We ran r2SCAN+D4 on tetragonal Rb2Ca2SbBi (No. 99) and found that its lowest q = 0 optical phonon frequency ν_opt (minus sign if imaginary) is 45.83 cm⁻¹, its one-third of the trace of the high-frequency dielectric tensor is 5.728 and its isotropically averaged refractive index n(λ → ∞) is 2.393.